Compound	Symmetry	System	Method	Remark	Mean electron mass [electron masses]
ZrSnSi2O8	I-4	-1.5% biaxial strain parallel to (001)	mBJ	-	0.63
C6Br4O6Ru2	C2/m	+3.6% shear strain between [100] and [010]	GAM	doubtful	3.89
Sr2Sc2O5	P4/mmm	-	LDA	-	0.75
MgHgZnTe3	Imm2	shear strain of +1.8% between the [010] and [001] directions	TPSS	-	0.08